| Compound | Space group | Method | E_f [eV/atom] |
|---|---|---|---|
| Sc4YN5 | I4/mmm | DFT (PBE) | -1.90 |
| Mo2P3F3 | Cmmm | PET-MAD-S 1.6 (machine-learned potential) | -0.88 |
| CoCuBC | Amm2 | DFT-LDA | 0.31 |
| LaNi12C6 | R-3m | DFT (PBE) | 0.11 |